* CsLiMnTe₂ (I-4m2, No. 119), Ga_Mn, substitution level 1/5: PBEsol (remark: not the ground state) substitution energy -0.4 eV
* Pd₂Sn₃ (P6₃/mmc, No. 194), (0001) facet, 6.5-Å-thick slab: r2SCAN surface energy γ 0.8 J m-2
* Sn₂Se₃ (Cc, No. 9), neutral Hᵢ, 30-atom cell, Se-rich growth conditions: SCAN+rVV10 (remark: doubtful: it includes the strain energy of another functional's geometry) ΔEf 0.8 eV
* MgCd₂O₃ (Cmc2₁, No. 36), (100) facet, 5.3-Å-thick slab: r2SCAN ionisation energy 5.7 eV
* TiRh₃, (111)-oriented slab, ~13 Å thick: r2SCAN-L workfunction 4.6 eV
* Pt₃Ni₅ (Cmmm, No. 65): r2SCAN+rVV10 DOS near EF (about ±0.4 eV) 1.101 states/eV per atom, spin polarization near the Fermi level -66.69 %, highest spin moment of any atom 0.934 Bohr magnetons
* NbSe₂Br₂ (C2/m, No. 12): rVV10 (remark: doubtful) conduction-band effective mass 0.53 mₑ
* Y2GeO5 (C2/c), Co substituting for Ge, 1 in 4: LDA (remark: doubtful: it includes the strain energy of another functional's geometry) substitution energy 3.8 eV